compound, space group, system, theory, average nearest-neighbour interatomic distance [Å], average S-site bond length (first coordination sphere) [Å]
FeCo2S4, C2/m, constrained to the FeCo2Se4 lattice, PBE, 2.336, 2.409